DFT results

Task: estimate the HSE result for a native N interstitial (N$_{i}$) in wurtzite AlN (P6$_{3}$mc) (charge +2, spin 1/2, about C1 symmetry, nucleus: Al with 4 N at 1.86 to 1.90 Å, 4.46 Å from the atom with the most spin) (remark: the isotropic part lacks core polarization).
Answer: a$_{iso}$(²⁷Al) 5.28 MHz and b(²⁷Al) = (A$_{∥}$ − A$_{iso}$)/2 0.87 MHz

Q: What does DD-PBE0 on HSE06 geometries give for Ge on Al's site next to a vacancy of O in alpha-Al2O3 (R-3c) (charge 0, spin 1/2, about C1 symmetry, nucleus: Al with 5 O at 1.85 to 1.97 Å, 2.91 Å from the atom with the most spin) (remark: the isotropic part lacks core polarization)?
A: The a$_{iso}$(²⁷Al) is 318 MHz and the b(²⁷Al) = (A$_{∥}$ − A$_{iso}$)/2 is 16.9 MHz.